Calculated properties

## Zr in Fm-3m, no. 225
EAM (force field) results
structural energy difference ΔE relative to the hcp phase: 54.31 meV/atom

## bcc Re
PET-MAD-S 1.6 (machine-learned potential) results
structural energy difference ΔE relative to the hcp phase: 272.3 meV/atom